DFT results

We ran r²SCAN+rVV10 on the chalcopyrite AgGaSe₂(101) surface [I4̄2d] (terminated by Se over Ga, from the bulk band edges) and found that its ionization energy is 5.7 eV.

When the Cu₂In₂S₃Se(001) surface [C2] (terminated by Cu over S, from the bulk band edges) is calculated with HSE06, the electron affinity is 4.8 eV.

We ran r²SCAN+rVV10 on Cl₈Ge₂InK [P1̄] and found that its exfoliation energy is 15.0 meV/Å², its exfoliation energy is 58 meV/atom, its layer ionisation energy is 7.15 eV and its layer electron affinity is 3.46 eV.

When antisite silicon on the sulfur sublattice in S₂Si [P2₁/c] (Wyckoff 4e, x = 0.23, y = 0.61, z = 0.51) is calculated with r²SCAN+rVV10 with HSE06 band edges (remark: further charges may be stable), the emission width at 300 K (electron capture at charge +1) is 0.45 eV.

We ran PBE0 on a defect pair of a hafnium-on-aluminum substitution and a fluorine-on-oxygen substitution in θ-Al₂O₃ [C2/m] and found that its metastable transition level above valence band (+2/+1) is 5.29 eV and its metastable transition level above valence band (+1/0) is 5.16 eV.

When interstitial H in Sr2Si2Se5 [P21/c] (in the growth that favours it most) is calculated with r²SCAN+rVV10 with HSE06 band edges (remark: further charges may be stable), the formation energy with Fermi level at valence band top (charge +1) is 0.34 eV and the formation energy with Fermi level at valence band top (charge -1) is 3.14 eV.

We ran r²SCAN+U on langasite-type Fe₃NbO₁₄Si₂Sr₃ and found that its net magnetic moment is 0.2 μB/atom.

We ran r²SCAN on the (10-11) surface of SrPd5 [P6/mmm] (ending in SrPd2 over Pd) and found that its work function is 3.7 eV.

We ran r²SCAN with HSE06 band edges on C on O's site in MoO3 [P63/m] (site 6h at 0.5 0.42 0.25, in equilibrium with the phases into which the crystal would decompose) and found that its formation energy with Fermi level at valence band top (charge +3) is 0.36 eV, its formation energy with Fermi level at valence band top (charge +1) is 7.34 eV and its formation energy with Fermi level at valence band top (charge 0) is 10.38 eV.

When the TeZn(101̄0) surface [P6₄22] (terminated by half a plane of Zn2Te2 over TeZn) is calculated with r²SCAN+rVV10, the tensile surface stress averaged over directions is 0.3 N/m.

We ran r²SCAN on the NdNi₄Si(110) surface [Cmmm] (terminated by NdNi over Ni and, on the other side, terminated by Ni over NiSi) and found that its mean surface energy is 1.79 J/m² and its mean tensile surface stress averaged over directions is 2.1 N/m.

When a randomly mixed alloy of (Co₀.₇₅Fe₀.₂₅)₂B [I4/mcm] is calculated with r²SCAN, the mean sizes of spin moments in atomic spheres (Co) is 1.43 μB, the mean sizes of spin moments in atomic spheres (Fe) is 2.57 μB and the mean sizes of spin moments in atomic spheres (B) is 0.09 μB.

We ran r²SCAN on the PtV(100) surface [P4/mmm] (terminated by Pt over V) and found that its work function is 4.6 eV.

When the (110) surface of CaAu [Cmcm] (ending in Au over Ca) is calculated with r²SCAN, the tensile surface stress averaged over directions is 0.5 N/m.

We ran r²SCAN on the AlHf₄Si₄(112̄) surface [C2/m] (terminated by half a plane of Al over Si) and found that its tensile surface stress averaged over directions is 2.0 N/m.

When interstitial oxygen in ClDyMoO₄ [C2/m] is calculated with r²SCAN with HSE06 band edges, the unpaired electrons (charge +2) is 0.00, the unpaired electrons (charge +1) is 1, the unpaired electrons (charge 0) is 0.00 and the unpaired electrons (charge -2) is 0.00.

When a neutral Mg vacancy in inverse spinel Mg2SnO4 [Imma] (site 4c at 0.25 0.25 0.25, Mg-rich) is calculated with r²SCAN, the formation energy is 9.5 eV.

When the chalcopyrite BCuSe₂(110) surface [I4̄2d] (terminated by Se over CuB, from the bulk band edges) is calculated with HSE06, the electron affinity is 3.0 eV.

When an isolated Cu impurity in CV₂ [P3̄m1] is calculated with r²SCAN (remark: it replaces V; with a chemical potential of -0.28 eV for the replaced atom), the heat of solution from its element is 2.37 eV.

We ran r²SCAN+rVV10 on C₄H₃Cl₄O₄Rb [P1̄] and found that its exfoliation energy is 10.9 meV/Å², its exfoliation energy is 15 meV/atom, its layer ionisation energy is 7.37 eV and its layer electron affinity is 2.67 eV.

We ran r²SCAN with HSE06 band edges on a vacancy on the magnesium sublattice in MgO₃Si ilmenite and found that its zero phonon line (electron capture at charge -1) is 5.58 eV, its relaxation energy (electron capture at charge -1) is 1.55 eV, its mean phonon energy (electron capture at charge -1) is 84 meV, its lower bound on the Huang Rhys factor (electron capture at charge -1) is 18.4, its classical barrier to nonradiative capture (electron capture at charge -1) is 2.61 eV and its emission peak if radiative (electron capture at charge -1) is 4.03 eV.

When the O₆Rh₂Te(001) surface [P4₂/mnm] (terminated by half a plane of TeO₂ over RhO₂) is calculated with r²SCAN, the surface energy is 1.5 J/m2.

When the AlNa₃S₃(001) surface [P2₁/c] (terminated by S over Na, from the bulk band edges) is calculated with r²SCAN, the ionization energy is 5.3 eV.

When the (10-1) surface of Nd2CoMnO6 [P21/c] (ending in O over O and O) is calculated with r²SCAN+U, the surface energy is 1.6 J/m2.